[rev-vdW-DF2] atomic Cl adsorbed on Ni/Si-terminated NiSi(111) precovered with 13.0 Si per nm², 1.16 nm² cell: minimum bond length from adsorbed-species chlorine to surface silicon = 2.12 Å
[r2SCAN+rVV10] SOCl₂ on an unpassivated Si(100) wafer surface, p(2×2) with buckled dimers, molecular adsorption, coverage 0.85 nm⁻² (remark: at best metastable, as a reacted form is lower in r2SCAN+rVV10; a bond of the surface opens): min. d(Cl–Si), adsorbate Cl to surface Si = 2.18 Å, min. d(O–Si), adsorbate O to surface Si = 1.75 Å, largest S-Cl bond length change upon adsorption = 0.363 Å, largest S-O bond length change upon adsorption = 0.179 Å